Computed values

DFT-r2SCAN predicts that vanadium on the silicon site in 3C-SiC has a nearest-neighbour distance d$_{NN}$ of V (neighbour: C), charge 0 of 1.96 Å and an off-centre displacement of the V atom at charge 0 of 0.01 Å.